crystal & space group & method & result \\
\hline
Tutton salt Tl$_2$Mg(SO$_4$)$_2$·6H$_2$O & - & r2SCAN & conduction-band density-of-states effective mass 1.1 m₀; effective density of states for electrons at T = 300 K 2.8e+19 per cm³; spacing of the two lowest CBs 0.04 eV; effective mass of a hole (m*$_h$) 6.7 m₀; hole density-of-states effective mass 7.7 m₀; effective density of states in the valence band at 300 K 5.3e+20 per cm³ \\
BP3N6 & P21/c & r2SCAN & B/G 1.29; speed of sound (longitudinal) 10.8 km s⁻¹; transverse acoustic velocity 6.69 km s⁻¹; Debye velocity 7.38 km s⁻¹; Debye characteristic temperature 1034 K; theoretical minimum κ$_L$ 3.0 W/(m K) \\